## antiferrodistortive STO, silicon-for-oxygen substitution (4-fold site), site fraction 1/24
DFT (PBEsol) results
net spin magnetization integrated over the cell: 2 μB
largest single-site spin moment (m_max): 0.580 μB